First-principles data

compound; space group; functional; result
K2Ga2O(PO4)2; #2; r²SCAN + SOC; "hole-band spin splitting 0.00 meV; valence-band spin-splitting coefficient α 0.00 eV Å; spin-orbit-induced spin splitting in the conduction band 0.00 meV; SOC-induced spin-splitting parameter α (conduction band) 0.00 eV Å"
BaBiO(BO3); #62; r²SCAN + SOC; "hole-band spin splitting 0.00 meV; valence-band spin-splitting coefficient α 0.00 eV Å; spin-orbit-induced spin splitting in the conduction band 0.00 meV; SOC-induced spin-splitting parameter α (conduction band) 0.00 eV Å"
SiP4H8; #14; r²SCAN + SOC; "hole-band spin splitting 0.00 meV; valence-band spin-splitting coefficient α 0.00 eV Å; spin-orbit-induced spin splitting in the conduction band 0.00 meV; SOC-induced spin-splitting parameter α (conduction band) 0.00 eV Å"
K2ZnSe2; #72; r²SCAN + SOC; "hole-band spin splitting 0.00 meV; valence-band spin-splitting coefficient α 0.00 eV Å; spin-orbit-induced spin splitting in the conduction band 0.00 meV; SOC-induced spin-splitting parameter α (conduction band) 0.00 eV Å"
La3Ge6N11; P4bm; r²SCAN + SOC; "hole-band spin splitting 0.00 meV; spin-orbit-induced spin splitting in the conduction band 0.00 meV"
GePH; #36; r²SCAN + SOC; "hole-band spin splitting 26 meV; spin-orbit-induced spin splitting in the conduction band 0.00 meV; SOC-induced spin-splitting parameter α (conduction band) 0.10 eV Å"
C7H6ClNO; #14; r²SCAN + SOC; "hole-band spin splitting 0.00 meV; valence-band spin-splitting coefficient α 0.00 eV Å; spin-orbit-induced spin splitting in the conduction band 0.00 meV; SOC-induced spin-splitting parameter α (conduction band) 0.00 eV Å"
Ba2Sr(PO4)2; R-3m; r²SCAN + SOC; "hole-band spin splitting 0.00 meV; valence-band spin-splitting coefficient α 0.00 eV Å; spin-orbit-induced spin splitting in the conduction band 0.00 meV; SOC-induced spin-splitting parameter α (conduction band) 0.00 eV Å"
In2GaF5; I4mm; r²SCAN + SOC; "hole-band spin splitting 1 meV; spin-orbit-induced spin splitting in the conduction band 0.00 meV; SOC-induced spin-splitting parameter α (conduction band) 0.06 eV Å"
In(NH3)F3; #39; r²SCAN + SOC; "hole-band spin splitting 0.00 meV; spin-orbit-induced spin splitting in the conduction band 0.00 meV"
Na3AuH4; #31; r²SCAN + SOC; "hole-band spin splitting 10 meV; valence-band spin-splitting coefficient α 0.13 eV Å; spin-orbit-induced spin splitting in the conduction band 74 meV"
AlGeI; #63; r²SCAN + SOC; "hole-band spin splitting 0.00 meV; valence-band spin-splitting coefficient α 0.00 eV Å; spin-orbit-induced spin splitting in the conduction band 0.00 meV; SOC-induced spin-splitting parameter α (conduction band) 0.00 eV Å"
FrRbBr2; #166; r²SCAN + SOC; "hole-band spin splitting 0.00 meV; valence-band spin-splitting coefficient α 0.00 eV Å; spin-orbit-induced spin splitting in the conduction band 0.00 meV; SOC-induced spin-splitting parameter α (conduction band) 0.00 eV Å"
In6Br5Cl; #71; r²SCAN + SOC; "hole-band spin splitting 0.00 meV; valence-band spin-splitting coefficient α 0.00 eV Å; spin-orbit-induced spin splitting in the conduction band 0.00 meV; SOC-induced spin-splitting parameter α (conduction band) 0.00 eV Å"
RbNbWO6; Imma; r²SCAN + SOC; "hole-band spin splitting 0.00 meV; valence-band spin-splitting coefficient α 0.00 eV Å; spin-orbit-induced spin splitting in the conduction band 0.00 meV; SOC-induced spin-splitting parameter α (conduction band) 0.00 eV Å"
C12H9Cl3INO; P-1; r²SCAN + SOC; "hole-band spin splitting 0.00 meV; valence-band spin-splitting coefficient α 0.00 eV Å; spin-orbit-induced spin splitting in the conduction band 0.00 meV; SOC-induced spin-splitting parameter α (conduction band) 0.00 eV Å"